DFT results

orthorhombic RuIr2NbO8 [Cmm2, No. 35], under uniaxial strain of -1.6% in the [001] direction | vdW-DF-cx | magnetic moment: 0.00 μB per atom
trigonal Bi2MnGeTe5 [P3m1, No. 156] | DFT-LDA | magnetic moment: 0.55 μB per atom
tetragonal LiMnAs [P4/nmm, No. 129], under biaxial strain of -0.5% in the (001) plane | DFT-LDA | magnetic moment: 0.00 μB per atom
tetragonal La2CuVO6 [P4/mmm, No. 123] | GGA-PBE | magnetic moment: 0.08 μB per atom